Within DFT-r2SCAN, Cu4O (Pmmm) (remark: the magnetic order is undecided) is found to have a largest atomic moment of 0.61 μB, a magnetisation of 0.02 T, a size of the spin polarisation at Fermi level of 8 % and a lead of parallel spins over the best other order of -29 meV per magnetic atom.
Within DFT-r2SCAN, Cu3ZnO4 (Pm) is found to have a largest atomic moment of 0.59 μB, a magnetisation of 0.00 T and a lead of parallel spins over the best other order of -102 meV per magnetic atom.
Ti2AuGa (Cmcm) was studied in DFT-r2SCAN, where its largest atomic moment equals 1.01 μB, its magnetisation equals 0.00 T, its size of the spin polarisation at Fermi level equals 0.00 % and its lead of parallel spins over the best other order equals -13 meV per magnetic atom.
FeSnO(BO3) (Pnma) was studied in r²SCAN+U+rVV10, where its largest atomic moment equals 3.97 μB, its magnetisation equals 0.00 T and its lead of parallel spins over the best other order equals -26 meV per magnetic atom.
MgNi2Pd9Te2 (P4/mmm) was studied in DFT-r2SCAN (remark: the magnetic order is undecided), where its largest atomic moment equals 1.31 μB, its magnetisation equals 0.11 T and its size of the spin polarisation at Fermi level equals 3 %.
Ca3Mg2Fe(CO3)6 (P-1) was studied in r²SCAN+U, where its largest atomic moment equals 3.48 μB, its magnetisation equals 0.00 T and its lead of parallel spins over the best other order equals -1 meV per magnetic atom.
Y2ZnRuO6 (P21/c) was studied in DFT-HSE06, where its largest atomic moment equals 1.16 μB, its magnetisation equals 0.00 T and its lead of parallel spins over the best other order equals -3 meV per magnetic atom.
Within DFT-r2SCAN, Sr6Ge (Cmmm) is found to have a largest atomic moment of 0.15 μB, a magnetisation of 0.07 T and a size of the spin polarisation at Fermi level of 34 %.
Within r²SCAN+rVV10, RhVS4 (P4122) (remark: the magnetic order is undecided) is found to have a largest atomic moment of 0.09 μB, a magnetisation of 0.00 T, a size of the spin polarisation at Fermi level of 45 % and a lead of parallel spins over the best other order of 0.3 meV per magnetic atom.
MnFeNi2B2 (P-42m) was studied in DFT-PBEsol (remark: the magnetic order is undecided), where its largest atomic moment equals 1.42 μB, its magnetisation equals 0.00 T, its size of the spin polarisation at Fermi level equals 0.00 % and its lead of parallel spins over the best other order equals -2 meV per magnetic atom.
Within r²SCAN+rVV10, Ag3ZrNbS5 (P4mm) is found to have a largest atomic moment of 0.75 μB, a magnetisation of 0.00 T, a size of the spin polarisation at Fermi level of 0.00 % and a lead of parallel spins over the best other order of -48 meV per magnetic atom.
Within DFT-r2SCAN, TiRuTeO7 (P21/c) is found to have a largest atomic moment of 0.90 μB, a magnetisation of 0.00 T and a lead of parallel spins over the best other order of -175 meV per magnetic atom.
Within DFT-r2SCAN, Na4SrLa3Ta2V6O24 (C2) (remark: the magnetic order is undecided) is found to have a largest atomic moment of 0.97 μB, a magnetisation of 0.18 T, a size of the spin polarisation at Fermi level of 100 % and a lead of parallel spins over the best other order of 0.0 meV per magnetic atom.
Within r²SCAN+U, ErNi2ScO5 (P21/c) (remark: 4f moments left out) is found to have a largest atomic moment of 1.68 μB, a magnetisation of 0.00 T and a lead of parallel spins over the best other order of -46 meV per magnetic atom.
SrMn3HfN5 (Cmcm) was studied in DFT-HSE06, where its largest atomic moment equals 3.34 μB and its magnetisation equals 0.00 T.
Within r²SCAN+U, CuCd2O3 (C2/c) is found to have a largest atomic moment of 0.63 μB, a magnetisation of 0.00 T and a lead of parallel spins over the best other order of -7 meV per magnetic atom.
Within DFT-r2SCAN, Cr6PdGa4 (Cmc21) is found to have a largest atomic moment of 3.15 μB, a magnetisation of 0.00 T and a size of the spin polarisation at Fermi level of 0.00 %.
Within r²SCAN+rVV10, Sn2VO4F (P21) is found to have a largest atomic moment of 1.45 μB, a magnetisation of 0.00 T and a lead of parallel spins over the best other order of -3 meV per magnetic atom.
Within DFT-r2SCAN, TiCo2As (Fm-3m) (remark: the magnetic order is undecided) is found to have a largest atomic moment of 1.36 μB, a magnetisation of 0.65 T and a size of the spin polarisation at Fermi level of 36 %.
YCuNiS4 (Fmmm) was studied in r²SCAN+rVV10 (remark: the magnetic order is undecided), where its largest atomic moment equals 0.77 μB, its magnetisation equals 0.08 T, its size of the spin polarisation at Fermi level equals 57 % and its lead of parallel spins over the best other order equals 2 meV per magnetic atom.
CrP2N5 (P1) was studied in r²SCAN+rVV10 (remark: the magnetic order is undecided), where its largest atomic moment equals 3.09 μB, its magnetisation equals 0.35 T and its lead of parallel spins over the best other order equals 0.0 meV per magnetic atom.
Within DFT-r2SCAN, MnGaB (Imma) (remark: the magnetic order is undecided) is found to have a largest atomic moment of 2.43 μB, a magnetisation of 0.70 T, a size of the spin polarisation at Fermi level of 6 % and a lead of parallel spins over the best other order of 1 meV per magnetic atom.
Cr2VO5 (Cm) was studied in r²SCAN+U (remark: the magnetic order is undecided), where its largest atomic moment equals 2.37 μB, its magnetisation equals 0.13 T and its lead of parallel spins over the best other order equals -9 meV per magnetic atom.
Bi6RhO12 (R-3) was studied in DFT-r2SCAN, where its largest atomic moment equals 0.95 μB, its magnetisation equals 0.00 T and its lead of parallel spins over the best other order equals -61.4 meV per magnetic atom.
Hf2Ni5N (P-3) was studied in DFT-r2SCAN (remark: the magnetic order is undecided), where its largest atomic moment equals 0.71 μB, its magnetisation equals 0.00 T, its size of the spin polarisation at Fermi level equals 0.00 % and its lead of parallel spins over the best other order equals -1 meV per magnetic atom.
NbV2O6 (P21) was studied in r²SCAN+U, where its largest atomic moment equals 1.47 μB, its magnetisation equals 0.36 T and its lead of parallel spins over the best other order equals 3 meV per magnetic atom.
Mn2Ru2RhSn (P-3m1) was studied in DFT-r2SCAN, where its largest atomic moment equals 3.68 μB, its magnetisation equals 0.00 T, its size of the spin polarisation at Fermi level equals 0.00 % and its lead of parallel spins over the best other order equals -37 meV per magnetic atom.
Within r²SCAN+U, LiCa2Mn2Si5O14(OH) (P-1) is found to have a largest atomic moment of 4.24 μB, a magnetisation of 0.00 T and a lead of parallel spins over the best other order of -1 meV per magnetic atom.
YRuClO6 (Pc) was studied in r²SCAN+rVV10, where its largest atomic moment equals 1.22 μB, its magnetisation equals 0.07 T, its size of the spin polarisation at Fermi level equals 64 % and its lead of parallel spins over the best other order equals -112 meV per magnetic atom.
NiNb2N4 (C2/m) was studied in DFT-r2SCAN (remark: the magnetic order is undecided), where its largest atomic moment equals 0.31 μB, its magnetisation equals 0.03 T, its size of the spin polarisation at Fermi level equals 7 % and its lead of parallel spins over the best other order equals 0.0 meV per magnetic atom.
Within DFT-HSE06, V5Tc5O24 (C2) is found to have a largest atomic moment of 1.48 μB, a magnetisation of 0.00 T and a lead of parallel spins over the best other order of -67 meV per magnetic atom.
Ti2Ni4P3 (P-3m1) was studied in r²SCAN+rVV10 (remark: the magnetic order is undecided), where its largest atomic moment equals 0.43 μB, its magnetisation equals 0.16 T, its size of the spin polarisation at Fermi level equals 16 % and its lead of parallel spins over the best other order equals 4 meV per magnetic atom.